DFT results

CO2 adsorbed on Si/Ti-terminated Ti5Si3(0001) | RPBE//rev-vdW-DF2 (remark: the same calculation in rev-vdW-DF2 missed its lab check on binding energies; the program warned about an electronic state) | adsorption Gibbs free energy ΔG_ads(T, p) at T = 200 °C and p = 10 Pa, harmonic approximation -0.28 eV | adsorption Gibbs free energy ΔG_ads(T, p) at T = 300 °C and p = 10 Pa, harmonic approximation -0.04 eV | adsorption Gibbs free energy ΔG_ads(T, p) at T = 400 °C and p = 10 Pa, harmonic approximation 0.21 eV